Q: What does PBEsol give for Pd_{Au}⁰ (next to 4 Al, 8 Au and 1 Pd) in Al1 Au3 Pd1 (C2/m) (30-atom supercell, elemental reference states)?
A: The formation energy is -0.68 eV.

Task: estimate the r2SCAN+SOC result for S_{Se}⁰ (next to 1 Hg and 3 Zn) in Hg1 S1 Se2 Zn2 (P3m1) (24-atom supercell, elemental reference states).
Answer: formation energy -0.13 eV

Task: estimate the PBEsol result for Vac_{Mg}⁰ in Ca2 Mg3 Zn1 (R-3m) (24-atom supercell, elemental reference states) (remark: doubtful).
Answer: formation energy 0.96 eV

Q: What does HSE06 give for Vac_{Ca}⁰ in Ca1 Si2 Sr1 Zn2 (P-3m1) (24-atom supercell, elemental reference states) (remark: doubtful: it includes the strain energy of another functional's geometry)?
A: The formation energy is 3.55 eV.

Q: What does HSE06 give for a neutral Ba vacancy in Ba2ScTiO6 (Fm-3m) (30-atom cell, from the pure elements) (remark: doubtful: it includes the strain energy of another functional's geometry)?
A: The formation energy is 9.66 eV.

Task: estimate the rev-vdW-DF2 result for Al_{Pd}⁰ in Al1 Mg3 Pd4 (I4/mmm) (32-atom supercell, elemental reference states) (remark: doubtful: it includes the strain energy of another functional's geometry).
Answer: formation energy 1.50 eV

Q: What does r2SCAN+D4 give for Li_{i}⁰ in Cd1 S6 Se2 Zn7 (P3m1) (48-atom supercell, elemental reference states)?
A: The formation energy is 0.98 eV.

Q: What does HSE06 give for Vac_{Se}⁰ (next to 4 Cd) in Cd4 Hg1 S2 Se3 (Cm) (30-atom supercell, elemental reference states) (remark: doubtful: it includes the strain energy of another functional's geometry)?
A: The formation energy is 3.12 eV.

Task: estimate the PBEsol result for Al_{Ru}⁰ (8-fold site) in Al4 Cu1 Ru3 (Pmmm) (32-atom supercell, elemental reference states).
Answer: formation energy 1.17 eV

Q: What does PBEsol give for Vac_{Pt}⁰ (next to 3 Pt) in Ba2 Ga1 Pt3 (Pmm2) (24-atom supercell, elemental reference states)?
A: The formation energy is 0.88 eV.

Task: estimate the HSE06 result for O_{i}⁰ in Au8 Ca1 Pd4 (C2/m) (26-atom supercell, elemental reference states) (remark: doubtful: it includes the strain energy of another functional's geometry).
Answer: formation energy 0.16 eV

Q: What does r2SCAN+rVV10 give for Vac_{Se}⁰ (site 2 of 3) in Pb4 Se3 Te1 (C2/m) (32-atom supercell, elemental reference states)?
A: The formation energy is 2.67 eV.